Computed values

Ru$_{3}$As$_{2}$ (#164) by rSCAN -> N(E) within ~0.2 eV of E$_{F}$ 0.577 states/eV per atom
ordered LaZn$_{2}$Al$_{0.5}$Ga$_{1.5}$ (#21) by r2SCAN+SOC (remark: doubtful) -> N(E) within ~0.2 eV of E$_{F}$ 0.331 states/eV per atom
NbTa$_{2}$AsP$_{2}$ (#38), under uniaxial strain of -3% in the [001] direction by DFT (LDA) -> N(E) within ~0.2 eV of E$_{F}$ 0.152 states/eV per atom, elastic strain energy 10.07 meV/atom, stress along the uniaxial loading direction (positive for tension) -6.834 GPa
Sc3Au2Pt (P4/mmm) by LAK -> N(E) within ~0.2 eV of E$_{F}$ 0.562 states/eV per atom